Calculated properties

Compound, Symmetry, Case, Theory, Remark, Result
the gas-phase reaction MoH2Cp2 + SiH3OH → MoH(OSiH3)Cp2 + H2, -, "second reactant: a molecular model of a lone silanol, in its smallest model; surface modeled: silica", ωB97M-V//ωB97X-D3(BJ), -, "transmission coefficient κ (Eckart tunneling, highest TS, 100 °C) 1.4; transmission coefficient κ (Eckart tunneling, highest TS, 200 °C) 1.2; transmission coefficient κ (Eckart tunneling, highest TS, 300 °C) 1.1; transmission coefficient κ (Eckart tunneling, highest TS, 400 °C) 1.1"
amorphous InGaZnO4, -, "O atom (bonded to 2 In, 1 Ga and 1 Zn; 2.98 Å from the defect) at an O vacancy holding one H (charge +1; as H on metal; the missing O was bonded to 2 Ga and 1 Zn; nearest metals Ga at 1.8 Å, Zn at 1.8 Å, Ga at 2.9 Å, Zn at 3.8 Å and Ga at 3.9 Å)", r2SCAN meta-GGA, such values missed their lab check; a learned potential made the glass, ¹⁷O quadrupolar coupling constant C_Q 3.32 MHz; quadrupole asymmetry parameter η 0.51
4H-silicon carbide, -, "vacancy–C defect pair (V_Si–C_Si), 4H polytype, charge -3, spin 1/2, on the hexagonal site of Si and the quasi-cubic site of Si, about Cs symmetry, nucleus: C with 1 C at 1.57 Å and 2 Si at 1.88 Å, with the most spin", PBEsol on HSE06 geometries, -, A_iso(¹³C) 85.1 MHz; ¹³C anisotropic hyperfine parameter b (A∥ = a + 2b) 56.3 MHz; net spin within the atom's Voronoi cell 0.621 electrons
W(110) (clean surface), -, "1,2,4-triazole adsorbed, simulation cell cross-section 1.13 nm²", transition-state theory on optB88-vdW//r²SCAN+rVV10, not checked against measurements, Arrhenius activation energy for molecular desorption (250 °C) 2.04 eV; log10 of the molecular desorption rate constant in s⁻¹ at 150 °C -5.6; log10 of the molecular desorption rate constant in s⁻¹ at 250 °C -0.9; log10 of the molecular desorption rate constant in s⁻¹ at 350 °C 2.2; log10 of the molecular desorption rate constant in s⁻¹ at 450 °C 4.5
gaseous SiCl2(NMe2)⁺, -, "singlet, cation of: dichloro(dimethylamido)silicon", ωB97X-D3(BJ), -, centre-to-ligand Si–Cl distance 1.959 Å; Si–N distance 1.632 Å; angle between two Si–Cl bonds 118 degrees; θ(Cl–Si–N) 121 degrees
atomic Cl adsorbed on bare bixbyite Y2O3(111), -, areal density of adsorbates: 0.52 nm⁻², r²SCAN+rVV10, "the gap nearly closes, so it's sensitive to the cell and method", shortest bond from adsorbate Cl to surface Y 2.84 Å
S at the Σ9 (221)[1-10] symmetric tilt grain boundary in bcc Mo, -, "substituting for Mo, 3.36 solute atoms per nm²", PBEsol + Landauer transport, the same calculation in r2SCAN missed its lab check on pure metals' clean boundaries; may not be converged, "solute-induced increase in specific grain boundary resistance 0.19 fΩ m²; specific resistance 1.04 fΩ m²; ⟨R⟩, average electron reflection probability 56.2 %; Landauer conductance per unit area 0.5425 ×10¹⁵ S/m²"
C2H4 adsorbed on Ru/Si-terminated CsCl-type RuSi(110), -, -, detailed balance with unit sticking on optB88-vdW//rev-vdW-DF2, the same calculation in rev-vdW-DF2 missed its lab check on binding energies, log10 k_des(200 °C) in s⁻¹ 7.3; log10 k_des(300 °C) in s⁻¹ 8.8; log10 k_des(400 °C) in s⁻¹ 9.9
baddeleyite (zirconium oxide), -, "N interstitial, charge -2, spin 1/2, about C1 symmetry, nucleus: O with 3 Zr at 2.04 to 2.15 Å, 2.51 Å from the atom with the most spin", DD-PBE0 on HSE06 geometries, "this charge is never the stable one; the sign means little, as η is near 1", ¹⁷O NQCC -1.03 MHz
orthorhombic dinickel silicide (Ni2Si), "Pnma, orthorhombic", Si vacancy, r2SCAN meta-GGA, not checked against measurements; a lower path may exist, "a-axis migration volume 6.8 Å3; Vineyard prefactor for migration along a 8.9 THz; imaginary mode frequency at the transition state (absolute value), hop along a 5.8 THz"
orthorhombic BaPb, "Cmcm, orthorhombic", r2SCAN-optimized geometry with lattice parameters c < a < b, r2SCAN meta-GGA, -, ⟨vF⟩ 5.67 ×10⁵ m/s
orthorhombic titanium monosilicide (TiSi), "Pnma, orthorhombic", "F bound to the Si vacancy, F neighboring 3 Ti, incl. Si vacancy formation, μ_F from F2(g), μ_Si from pure Si", PBEsol on rescaled r²SCAN geometries, not checked against measurements, solution energy without ZPE correction -0.84 eV; dissolution energy with r2SCAN zero-point correction -0.82 eV
BN, F-43m, "interstitial B, in its lowest form at each charge", HSE06 hybrid DFT, not checked against measurements, "ΔEf (q = 0) at a hydrostatic volume change ΔV/V0 = -1.5% 471 meV; ΔEf (q = 0) at a hydrostatic volume change ΔV/V0 = +1.5% -461 meV; change in defect formation energy at -2% biaxial strain in the (001) plane, most favorable orientation, charge state 0 597 meV; change in defect formation energy at +2% biaxial strain in the (001) plane, most favorable orientation, charge state 0 -1143 meV; change in defect formation energy at -1% strain under uniaxial stress along [110] for charge state 0, most favorable orientation 106 meV; change in defect formation energy at +1% strain under uniaxial stress along [110] for charge state 0, most favorable orientation -297 meV"
"silicon (100) surface (2×1) whose dimers each carry one hydrogen atom and one OH group, with all the groups on the same side of the row", -, "Al atom (bonded to 2 C and Cl, and to O of the surface) of intact adsorbed AlMe2Cl, adsorbed at an areal density of 0.85/nm²", PBEsol ΔSCF on r²SCAN+rVV10 geometries, not checked against measurements, ΔBE(Al 2p3/2) vs. Al bonded to 2 C and Cl in AlMe2Cl(g) -2.66 eV
amorphous SiO2 (low density), -, "one H2 molecule, diffusion bottleneck of a single cell, in an Si10O10 ring, centered 2.84 Å from the closest atom of the guest-free glass, closest contact d(H–O) = 2.56 Å", rev-vdW-DF2 on r²SCAN+rVV10 geometries, "not checked against measurements; the glass is a bond-switching model; the top is approximate, as no saddle converged", Ea for permeation (highest transition state on the easiest route through the glass vs. the free gas) -0.06 eV; migration barrier from the lowest-energy site to the highest saddle point on the most favorable path through the glass 0.02 eV
Si0.75Ge0.25(001)/SiO2 heterostructure with the Si0.75Ge0.25 epitaxially strained to Si, -, O atom (bonded to 2 Si at 1.61 Å with an angle of 144°; 5.7 Å into the amorphous SiO2 from the interface) in a stack, HSE06 hybrid DFT, one small model of the interface; the alloy is an ordered stand-in, "oxygen partial atomic charge (IAO scheme, ground state) -0.93 e"